Computed values

Compound & System & Theory & Remark & Result \\
\hline
amorphous phase of In-Ga-Zn-O with 2:1:2 cation stoichiometry & In atom (bonded to 5 O at 2.02 to 2.26 Å), melt-quench model no. 4, without defects & HSE06 on r²SCAN geometries & such values missed their lab check, which had only other elements; a learned potential made the glass & ¹¹⁵In C_Q 231 MHz \\
clean Si(001)-2×1 with one Ga atom at the nearest top-layer site of the same type, not bonded to the site & reaction PH3(g) → PH2* + H* (dissociative adsorption) at the two atoms of one dimer (bare Si and bare Si), 2.36 nm² surface cell & transition-state theory on HSE06-D3(BJ)//r²SCAN+rVV10 & r2SCAN+rVV10 missed its lab check on barriers; the adsorbed state is at another site & log10 of the rate constant in s⁻¹ from the adsorbed state at 400 °C 6.4; log10 of the rate constant in s⁻¹ from the adsorbed state at 600 °C 7.8; log10 of the rate constant in s⁻¹ from the adsorbed state at 800 °C 8.7; log10 of the rate constant in s⁻¹ from the adsorbed state at 1000 °C 9.3 \\
CuAu-I ordered InGaAs2 & In_As center, ordered model with indium and gallium on alternate (001) planes (actual alloy mostly disordered), defect charge 0 & r²SCAN & such values missed their lab check; one k-point can split like atoms by about 0.3 eV & mean As 3d BE shift vs. defect-free bulk in the initial-state approximation (4 atoms 3.9 Å from the defect centre, lower-valued of 2 groups at this distance) -0.09 eV; initial-state ΔEB(As 3d) w.r.t. perfect crystal (avg. of 2 atoms at r = 3.9 Å from defect center, higher-valued of 2 site types at this r) 0.27 eV; average change in arsenic 3d binding energy from its perfect-crystal value for 2 atoms 4.3 Å from the defect center (initial-state approximation) -0.07 eV; initial-state As 3d core-level binding energy shift relative to the pristine crystal for an atom 4.7 Å from the defect center 0.03 eV \\
gas-phase reaction CH3CCH → CH2CCH + H & - & r²SCAN+rVV10//PBE0-D3(BJ) & - & 298 K enthalpy of reaction 351.2 kJ mol⁻¹ \\
pseudomorphic Co on Fe(110) & - & rev-vdW-DF2 & the same calculation in r2SCAN+rVV10 missed its lab check on wetting; a layer relaxed to another structure in this method & incremental formation energy per atom of layer 2 vs. unstrained bulk metal 0.10 eV; incremental formation energy per atom of layer 3 vs. unstrained bulk metal 0.08 eV \\
reaction of [Al(H2O)6]³⁺ with CH4N2O in water to yield [Al(CH4N2O)(H2O)5]³⁺ and H2O & ligand, in any protonation state: urea & LC-ωPBE-D3(BJ)/SMD//B3LYP-D4 with no outer waters & the same calculation in ωB97M-V/SMD missed its lab check; the method's mean absolute error on like measurements is 8.8 log units & log10 of the complex formation constant at 25 °C 3.1 \\
bare (10-10) face of AlN & N atom (in C6H18HfN3; bonded to 2 C and Hf, and to Al of the surface; one of 2 alike) of the adsorbed product of the step Hf(NMe2)4 → Hf(NMe2)3* + NMe2*, areal coverage of 1.08 per square nanometer & PBEsol ΔSCF on r²SCAN+rVV10 geometries & its lab check passed, but had no case like this; the product may have lower forms & BE(N 1s) relative to E_vac of the surface prior to adsorption (single-line experimental calibration) 403.79 eV; N 1s core-level shift with respect to the substrate line 2.43 eV \\
α-cristobalite SiO2(101) with 4.9 Si-H per nm² & - & HSE06//r²SCAN+rVV10 & a thin slab's edges, which may be those of its other face & VBM energy with respect to the vacuum level -8.93 eV \\
the gas-phase reaction TiEtCl3 → TiCl3 + Et & - & ωB97M(2)//PBE0-D3(BJ) & - & bond dissociation enthalpy, ΔH_298 213.7 kJ mol⁻¹ \\
bare TiN(100) surface relative to an amorphous Si3N4 surface with NH2 and NH densities of 4.3 and 4.3 nm⁻² & initial uptake of (2,4-dimethylpentadienyl)(ethylcyclopentadienyl)ruthenium after the inhibitor butanal (100 Pa; a layer with a one-molecule gap in each cell wherever it stays), under 10 Pa of precursor & transition-state theory on r²SCAN+rVV10 (no better than guessing on published processes) & this method missed its lab check on sticking probabilities; first steps on ideal surfaces, not a film's selectivity; one patch of a glass that a learned potential made; the slab has a lower form; this approach missed its lab check on selectivity; uptake on Si3N4 may be too low; uptake on TiN(100) may be too low & base-10 logarithm of the TiN(100)-to-Si3N4 uptake rate ratio at 250 °C -30.4; base-10 logarithm of the TiN(100)-to-Si3N4 uptake rate ratio at 350 °C -26.5 \\
bare Cu(111) & reaction C6H9* + H2 → hexyne + H* at a full inhibitor layer of 3-hexyne (bound by hexyne → C6H9* + ½ H2; 2.7 per nm²), 1.48 nm² cell & RPBE//r²SCAN+rVV10 & r2SCAN+rVV10 missed its lab check on layers' densities and losses & E(adsorbed products) − E(separated reactants) -0.81 eV; ΔE, separated reactants → separated products -1.56 eV; desorption energy of the gaseous by-product -0.75 eV \\
the gas-phase reaction GaCl2I → GaCl2 + I & - & ωB97M(2)//PBE0-D3(BJ) & not checked against measurements & bond dissociation enthalpy, ΔH_298 284.5 kJ mol⁻¹ \\